Simulation summary

crystal; case; functional; remark; result
NH₃(ads) → NH₂(ads) + H(ads) on Rh(111) at a Cl precoverage of 4.0 nm⁻²; surface cell area 1.01 nm²; r²SCAN+rVV10//rev-vdW-DF2; "not checked against measurements; the slab's lower magnetic state isn't used"; reaction energy for separately adsorbed reactants and products 0.45 eV
the reaction OH* → H* + O* on Mo(110) precovered with 8.0 O per nm²; 1.12 nm² cell; optB88-vdW//rev-vdW-DF2; not checked against measurements; reaction energy for separately adsorbed reactants and products -0.59 eV
elementary step Ir(cyclo[CCH₂CH₂CHCHCH₂CH₂CH])(ads) → Ir(ads) + cyclo[CCH₂CH₂CHCHCH₂CH₂CH](ads) on the Ir(211) surface; -; r²SCAN+rVV10//rev-vdW-DF2; this method puts whole depositions too far uphill; reaction energy for separately adsorbed reactants and products 0.26 eV
bare ruthenium(0001); "reaction C2H5O* + H2O → EtOH + OH* at a full inhibitor layer of ethanol (bound by EtOH → C2H5O* + ½ H2; 5.7 per nm²), 1.57 nm² supercell"; rev-vdW-DF2//r²SCAN+rVV10; r2SCAN+rVV10 missed its lab check on layers' densities and losses; "ΔE_rxn (separated reactants → adsorbed products) -0.30 eV; reaction energy between isolated reactants and isolated products 0.35 eV; product desorption energy 0.65 eV"
reaction AlH2(EtCp)* → AlH(EtCp)* + H* on Al/Ni-terminated NiAl(110); -; RPBE//rev-vdW-DF2; this method puts whole depositions too far uphill; reaction energy for separately adsorbed reactants and products -0.04 eV
the reaction CH3NCCH2* + O* → CH2CNCH2* + OH* on Cu(111); -; RPBE//rev-vdW-DF2; not checked against measurements; reaction energy for separately adsorbed reactants and products -0.26 eV
the reaction Ti(CH3)(Cp)* → Ti(CH3)* + (Cp)* on Si-terminated C54-TiSi2(111); -; optB88-vdW//rev-vdW-DF2; "this method puts whole depositions too far uphill; the surface itself rearranges"; reaction energy for separately adsorbed reactants and products 0.52 eV
amorphous SiO2 with 4.1 OH per nm²; "reaction [C4H9O3P]H* + HfCl4 → [C4H9O3P]HfCl3* + HCl at a full inhibitor layer of butylphosphonic acid (bound by BuPO3H2 + OH* → PC4H10O3* + H2O; 3.4 per nm²), 1.45 nm² cell"; ωB97M-V//r²SCAN+rVV10; "not checked against measurements; a chelated product may be lower; one patch of a glass that a learned potential made; the separated products may be too high; the slab has a lower form"; reaction energy between isolated reactants and isolated products -1.07 eV
a-Ta₂O₅ (4.7 OH/nm²); "reaction O-H* + HfCl4 → O-HfCl3* + HCl at a full inhibitor layer of (dimethylamino)trimethylsilane (bound by SiMe3(NMe2) + H* → SiC3H9* + C2H7N; 3.9 per nm²), 1.27 nm² supercell"; rev-vdW-DF2//r²SCAN+rVV10; "not checked against measurements; one patch of a glass that a learned potential made; the slab has a lower form"; reaction energy between isolated reactants and isolated products 1.69 eV
SiH₂Cl(ads) → SiHCl(ads) + H(ads) on NiSi(111) with mixed Ni/Si termination; -; optB88-vdW//rev-vdW-DF2; not checked against measurements; reaction energy for separately adsorbed reactants and products -0.44 eV
amorphous HfO2 with 6.7 OH per nm²; "reaction [C4H9S]* + Hf(OtBu)4 → OtBu* + [C4H9S]Hf(OtBu)3 (Hf(OtBu)4 = tetrakis(tert-butoxo)hafnium) at a full inhibitor layer of butanethiol (bound by BuSH + OH* → C4H9S* + H2O; 3.3 per nm²), 1.19 nm² cell"; rev-vdW-DF2//r²SCAN+rVV10; "not checked against measurements; one patch of a glass that a learned potential made"; ΔE_rxn (separated reactants → adsorbed products) -0.34 eV
a-TiO₂ (4.1 OH/nm²); "reaction [C4H9S]* + Ti(NMe2)4 → NMe2* + [C4H9S]Ti(NMe2)3 (Ti(NMe2)4 = tetrakis(dimethylamido)titanium) at a full inhibitor layer of butanethiol (bound by BuSH + OH* → C4H9S* + H2O; 2.7 per nm²), less one molecule per cell,, 1.46 nm² supercell"; r²SCAN+rVV10; "not checked against measurements; one patch of a glass that a learned potential made"; reaction energy between isolated reactants and isolated products 0.07 eV
Si(111), with one H on each top Si atom; "etch step (*Si)Si(OH)3 + OH(g) → *Si• + Si(OH)4(g) (OH• breaking the last Si-Si back bond; once the site has reacted with 2 H2O), 1.15 nm² cell"; HSE06-D3(BJ)//r²SCAN+rVV10; not checked against measurements; ΔE (separated reactants → separated products) -3.36 eV
reaction of adsorbed PtF₆ with adsorbed SiCl₃ to give adsorbed PtF₅ and SiCl₃F on silicon-terminated PtSi(011) (lattice constants b < a < c); -; RPBE//rev-vdW-DF2; this method puts whole depositions too far uphill; reaction energy for separately adsorbed reactants and products -1.09 eV
hydroxylated α-Al2O3(0001), with 15.3 bridging OH per nm²; "reaction O-H* + O-AlMe2* → (O)2AlMe* + CH4 (later ligand exchange; following O-H* + AlMe3 → O-AlMe2* + CH4; the grafted Al is bonded to one O and one OH of the surface), 1.37 nm² cell"; rev-vdW-DF2//r²SCAN+rVV10; not checked against measurements; "reaction energy with products at infinite separation -1.07 eV; reaction energy to the adsorbed products, before desorption -1.23 eV; E_des of the gaseous product 0.16 eV"
reaction AlH(Cp)* → AlH* + (Cp)* on Al/Sc-terminated Al3Sc(111); -; RPBE//rev-vdW-DF2; this method puts whole depositions too far uphill; reaction energy for separately adsorbed reactants and products -0.09 eV
hydroxylated monoclinic ZrO₂(-111) with 4.5 bridging OH nm⁻²; reaction O-H* + SiMe2(NMe2)2 → O-SiMe2(NMe2)* + HNMe2 (SiMe2(NMe2)2 = bis(dimethylamino)dimethylsilane), 1.33 nm² supercell; r²SCAN+rVV10; not checked against measurements; "ΔE_rxn (separated reactants → adsorbed products) -2.01 eV; reaction energy between isolated reactants and isolated products -1.55 eV; product desorption energy 0.46 eV"
the reaction Mo(N(CH3)2)3* → Mo(N(CH3)2)2* + N(CH3)2* on Si-terminated tetragonal MoSi2(112); -; r²SCAN+rVV10//rev-vdW-DF2; this method puts whole depositions too far uphill; reaction energy for separately adsorbed reactants and products -1.06 eV
CoF* -> Co* + F* on Co/Si-terminated CoSi (100); -; r²SCAN+rVV10//rev-vdW-DF2; "this method puts whole depositions too far uphill; the energy of spin polarization is rev-vdW-DF2's; the slab's lower magnetic state isn't used"; reaction energy for separately adsorbed reactants and products 0.12 eV
reaction Ti(N(CH3)2)2Cp(NH)* → Ti(N(CH3)2)Cp(NH)* + N(CH3)2* on N/Ti-terminated TiN(100); -; optB88-vdW//rev-vdW-DF2; this method puts whole depositions too far uphill; reaction energy for separately adsorbed reactants and products -0.64 eV
Ti(C₂H₄)Cl₃* dissociation to TiCl₃* + C₂H₄* on Al₃Ti(110)-Al; -; optB88-vdW//rev-vdW-DF2; this method puts whole depositions too far uphill; reaction energy for separately adsorbed reactants and products 0.50 eV